Computed values

GeSiN<sub>2</sub>O in P2<sub>1</sub>, No. 4, +2% equibiaxial strain in (100) by PBE => a-axis length 5.369 Å, length of lattice vector b 5.127 Å, lattice parameter c 5.537 Å, mass density 3.543 g cm⁻³, mean nearest-neighbour (NN) spacing 1.714 Å, shortest bond length from O to its first coordination sphere 1.643 Å
TiSi<sub>5</sub>C<sub>6</sub> in P31m, No. 157 by PBE => mass density 3.297 g cm⁻³, mean nearest-neighbour (NN) spacing 1.901 Å, a-axis length 5.464 Å, lattice parameter c 5.072 Å, mean distance between the titanium site and the 4 closest atoms 2.052 Å